Simulation summary

tetragonal Zr<sub>4</sub>N<sub>3</sub> [I4/mmm] by OFR2 (remark: doubtful: it includes the strain energy of another functional's geometry) => formation energy -1.72 eV/atom